r²SCAN+rVV10 run on GaP(100) (F4̄3m) covered by SnO(001) (P4/nmm) finished: work of separation = 0.663 J m-2, shortest nearest-neighbor distance across the interface = 2.83 Å, interfacial dipole shift = -0.946 eV
r²SCAN+rVV10 with HSE06 band edges run on InSb(110) (F4̄3m)/In₄Te₃(010) (Pnnm) heterostructure finished: valence band offset (InSb relative to In₄Te₃) = 0.284 eV
r²SCAN+rVV10 run on CeO₂(111) (Fm3̄m) covered by Pt(111) (Fm3̄m), coincidence cell 3 (remark: this method failed a lab check: work of separation) finished: work of separation = 1.59 J m-2
r2SCAN run on ThNi4Al (Cmmm) finished: E_f = -0.5 eV per atom
r²SCAN+rVV10 with HSE06 band edges run on P6/mmm TaB2(0001) on P63mc GaN(10-10) (remark: this method failed a lab check: a barrier's change between two metals on one substrate) finished: n-type barrier height = 1.02 eV, p-type barrier height = 2.18 eV
r²SCAN+rVV10 run on GeSe(100) (Pnma) covered by GaSe(0001) (P6̄m2) finished: work of separation = 0.287 J m-2, shortest nearest-neighbor distance across the interface = 3.46 Å, interfacial dipole shift = -0.0979 eV
r²SCAN+rVV10 run on Er(101̄0) (P6₃/mmc) covered by IrO₂(101) (P4₂/mnm), coincidence cell 3 finished: work of separation = 5.98 J m-2, shortest nearest-neighbor distance across the interface = 2.08 Å, contact potential difference Φ(IrO₂) − Φ(Er) = 1.84 eV
r²SCAN+rVV10 with HSE06 band edges run on CuAl(001) (C2/m)/ZnTe(100) (F4̄3m) interface, coincidence cell 2 (remark: this method failed a lab check: a barrier's change between two metals on one substrate) finished: n-type barrier height = 1.29 eV, p-type barrier height = 0.743 eV
r²SCAN+rVV10 with HSE06 band edges run on Bi₂Se₃(0001) (R3̄m)/AlF₃(011̄2) (R3̄c) heterostructure finished: valence band offset (Bi₂Se₃ relative to AlF₃) = 7.66 eV, conduction band offset (Bi₂Se₃ relative to AlF₃) = -2.87 eV
r²SCAN+rVV10 with HSE06 band edges run on LaSeF(101̄0) (P6₃/mmc)/AcOCl(001) (P4/nmm) heterostructure finished: valence band offset (LaSeF relative to AcOCl) = 2.24 eV, conduction band offset (LaSeF relative to AcOCl) = -1.00 eV
r²SCAN+rVV10 with HSE06 band edges run on RbCaF₃(110) (Pm3̄m)/B₂O₃(101̄1) (P3₁21) heterostructure, coincidence cell 4 finished: valence band offset (RbCaF₃ relative to B₂O₃) = -1.19 eV, conduction band offset (RbCaF₃ relative to B₂O₃) = -0.984 eV
r2SCAN run on C₃W₇ (P6₃, no. 173) finished: atomic volume = 13 Å^3/atom
r²SCAN+rVV10 run on Al₂O₃(011̄2) (R3̄c) covered by KrF₂(101) (I4/mmm) finished: work of separation = 1.07 J m-2, shortest nearest-neighbor distance across the interface = 1.69 Å, interfacial dipole shift = 1.12 eV
r2SCAN run on CoSi₂/CdS(0001̄) Schottky contact finished: interface energy = 1.55 J m-2
r²SCAN+rVV10 with HSE06 band edges run on NaF(100) (Fm3̄m)/TeO₃(011̄2) (R3̄c) heterostructure finished: valence band offset (NaF relative to TeO₃) = 1.86 eV, conduction band offset (NaF relative to TeO₃) = 7.55 eV
HSE06 with spin–orbit coupling run on ZnCdSe (Zn content 37.5%)–CdS heterointerface on Zn₀.₆₂₅Cd₀.₃₇₅Se(001) finished: conduction band offset (CdS relative to Zn₀.₃₇₅Cd₀.₆₂₅Se) = -0.121 eV, valence band offset (Zn₀.₃₇₅Cd₀.₆₂₅Se relative to CdS) = 0.622 eV, computed band gap E_g of Zn₀.₃₇₅Cd₀.₆₂₅Se = 1.60 eV, computed band gap E_g of CdS = 2.10 eV
r²SCAN+rVV10 run on Ca₄P₂O(001) (I4/mmm) covered by RbCaF₃(100) (Pm3̄m) finished: work of separation = 1.06 J m-2, shortest nearest-neighbor distance across the interface = 2.59 Å, interfacial dipole shift = -1.90 eV
r²SCAN+rVV10 with HSE06 band edges run on CdTe(110) (F4̄3m)/InI(010) (Cmcm) heterostructure, coincidence cell 2 finished: valence band offset (CdTe relative to InI) = -0.552 eV, conduction band offset (CdTe relative to InI) = -0.677 eV
r²SCAN+rVV10 with HSE06 band edges run on GaN(112̄0) (P6₃mc)/Mg₂Si(111) (Fm3̄m) heterostructure finished: valence band offset (GaN relative to Mg₂Si) = -1.90 eV, conduction band offset (GaN relative to Mg₂Si) = 0.763 eV
r²SCAN+rVV10 run on LiI(100) (Fm3̄m) covered by Ba₂HfS₄(001) (I4/mmm) finished: work of separation = 0.393 J m-2, shortest nearest-neighbor distance across the interface = 2.35 Å, interfacial dipole shift = -1.29 eV
r²SCAN+rVV10 run on SrO(100) (Fm3̄m) covered by Co₂Si(001) (Pnma) (remark: this method failed a lab check: work of separation) finished: work of separation = 1.41 J m-2
r2SCAN run on ordered In₀.₈Ga₀.₂N (Cmc2₁, no. 36) finished: magnetic moment = 0.0 Bohr magnetons per atom
r²SCAN+rVV10 run on IrF₃(0001) (R3̄c) covered by AlPO₄(0001) (P3₁21) finished: work of separation = 2.80 J m-2, shortest nearest-neighbor distance across the interface = 1.76 Å, interfacial dipole shift = 0.557 eV
r²SCAN+rVV10 with HSE06 band edges run on I41/amd TiO2(101) on P42/mmc PtS(112) finished: valence band offset (TiO₂ relative to PtS) = -3.12 eV, conduction band offset (TiO₂ relative to PtS) = -1.09 eV